Calculated properties

formula & theory & remark & site-to-site jump frequency per path along the second-easiest direction at 25 °C [s⁻¹] & site-to-site jump frequency per path along the second-easiest direction at 100 °C [s⁻¹] & site-to-site jump frequency per path along the second-easiest direction at 250 °C [s⁻¹] & site-to-site jump frequency per path along the second-easiest direction at 400 °C [s⁻¹] \\
\hline
single Ag adatom on Si(100)-(2×1):Cl (1 Cl per Si dimer atom) & transition-state theory on rev-vdW-DF2 with r²SCAN+rVV10's prefactor & the same calculation in r2SCAN+rVV10 missed its lab check on barriers & 680 & 46000 & 5.4e+06 & 7.7e+07 \\
isolated Pt adatom on the bare GaN(10-10) surface & transition-state theory on r²SCAN+rVV10 & this method missed its lab check on barriers & 2.2e-13 & 2.4e-08 & 0.013 & 19 \\
a single Ru adatom on Cu(110) under 3% of biaxial compression & transition-state theory on RPBE with r²SCAN+rVV10's prefactor & not checked against measurements; the adatom is metastable, as it's lower once it enters or rearranges the surface & 5.8e-18 & 6.1e-12 & 4.4e-05 & 0.28 \\
a single Ru adatom on bare GaAs(110) & transition-state theory on PBEsol with r²SCAN+rVV10's prefactor & the same calculation in r2SCAN+rVV10 missed its lab check on barriers; it lies within the top layers, so is no ordinary adatom; functionals disagree on its spin & 1.8e-29 & 3.3e-21 & 8.6e-12 & 1.4e-06 \\